DFT results

Calculations on Rb3GdSc2O6 (P63/mcm) with r2SCAN yield a calculated band gap of 3.8 eV.
Calculations on Ca<sub>3</sub>SnTe<sub>4</sub> (Pm-3m) with HSE06 yield a calculated band gap of 0.7 eV.
Calculations on BaSrLaAlO<sub>5</sub> (Pnma) with HSE06 yield a calculated band gap of 4.9 eV.
Calculations on K₂ZnB₂O₅ (C2/c) with HSE06 yield a calculated band gap of 5.5 eV.
Experimentally, LiNbO3 (R3c) has a band gap of 4.0 eV (approximate value). With HSE06, we obtain for paraelectric lithium niobate a calculated band gap of 4.0 eV.
With DD-RSH-CAM with spin-orbit coupling, we obtain for BiCuO<sub>2</sub> (C2/c) a calculated band gap of 2.8 eV.
Calculations on Hg<sub>4</sub>Ge<sub>23</sub> (Pm-3n) with r2SCAN+rVV10 yield a calculated band gap of 0.9 eV.
Calculations on TlCu<sub>3</sub>O<sub>2</sub> (P-3m1) with r2SCAN+rVV10 yield a calculated band gap of 0.3 eV.
With r2SCANh, we obtain for ordered CdTe<sub>0.75</sub>S<sub>0.25</sub> (Pmm2) a calculated band gap of 1.4 eV.
Calculations on CsSc<sub>6</sub>Te<sub>6</sub>Se<sub>3</sub> (P-31m) with r2SCAN+rVV10 yield a calculated band gap of 0.0 eV.
With HSE06, we obtain for Bi<sub>3</sub>Fe<sub>5</sub>O<sub>12</sub> garnet a calculated band gap of 3.2 eV.
Calculations on In<sub>32</sub>Sn<sub>7</sub>TeS<sub>32</sub> (R3) with HSEsol yield a calculated band gap of 0.7 eV.
With HSE06, we obtain for NaSrGeSe (P-42m) a calculated band gap of 0.2 eV.
Calculations on Bi<sub>2</sub>SF<sub>4</sub> (Cm) with HSE06 yield a calculated band gap of 3.5 eV.
With HSE06, we obtain for Ba<sub>2</sub>BeSiO<sub>2</sub>N<sub>2</sub> (Cmc2<sub>1</sub>) a calculated band gap of 3.8 eV.
With HSE06, we obtain for Sr<sub>2</sub>NiSbO<sub>6</sub> (I4/m) a calculated band gap of 1.3 eV.